MoSe2 (bottom)/WSSe (top) bilayer with stacking sequence AbA CbC and S-W-Se planes in ascending order, stacking written from the bottom layer up, anion sites capitalized, lattice mismatch fully accommodated by strain | HSE06-D3(BJ) on r²SCAN+rVV10 geometries (remark: not checked against measurements) | electrostatic potential step Δφ across the slab (vacuum above minus below) 704.4 mV
SiO2 on the basal planes of 4H-SiC, C dangling bond (backed by three Si) (charge -1; 0.8 Å into the 4H-SiC from the interface at the C face (000-1) of 4H-SiC; nearest its centre are C at 0.0 Å, Si at 1.8 Å and Si at 1.8 Å) in a stack | PBEsol on HSE06 geometries (remark: atoms' shifts narrowly missed their lab check; one small model of the interface) | initial-state C 1s BE with the defect minus that without it, for one atom 0.0 Å from the defect center -1.75 eV | defect-induced initial-state Si 2p binding-energy shift averaged over 3 atoms 1.8 Å from the defect center -0.87 eV | defect-induced initial-state C 1s binding-energy shift averaged over 2 atoms 3.0 Å from the defect center -0.59 eV | mean initial-state C 1s core-electron binding energy shift (ΔCEBE) induced by the defect on 6 atoms lying 3.1 Å from its centre, the lower in value of 2 classes at that radius -0.57 eV | initial-state C 1s BE shift due to the defect for the atom with the higher of 2 distinct values 3.1 Å from its center -0.54 eV | defect-induced O 1s XPS binding energy shift in the initial-state approximation for the one atom of the lower-valued of 2 types located 3.1 Å from the center of the defect -0.69 eV
gas-phase cleavage of Fe(C4H6)(CO)2⁺ into Fe(C4H6)(CO) and CO with charge retention on CO, ligand: butadiene | ωB97M-V//ωB97X-D3(BJ) (remark: not checked against measurements; a ground state's spin is unsure; spin-contaminated) | 0 K dissociation energy 8.57 eV
the gas-phase dissociation RhF5⁺ → RhF4 + F⁺ | ωB97M-V//ωB97X-D3(BJ) (remark: not checked against measurements) | 0 K dissociation energy 5.83 eV